Computed values

compound & system & method & remark & Zn 2p binding energy relative to the average for zinc in the defect-free film [eV] \\
\hline
amorphous InGaZnO₄ quenched at 270 K/ps & Zn atom (neighbours O at 1.94, 2.01 and 2.13 Å; H at 1.66 Å; nearest metal In at 3.02 Å; 1.48 Å from the defect) at an O vacancy holding one H (charge -1; as H on metal; the missing O was bonded to 1 In, 1 Ga and 1 Zn; nearest metals Zn at 1.5 Å, Ga at 2.0 Å, In at 2.8 Å, In at 3.2 Å and Ga at 3.3 Å) & LAK ΔSCF on r2SCAN geometries & not checked against measurements; a learned potential made the glass; it may ionize in a larger cell; metals trap two of the electrons, and in HSE06 such forms are almost never as stable as charge +1; without the cell's charged background, about 0.2 eV higher per unit of positive charge & 0.15 \\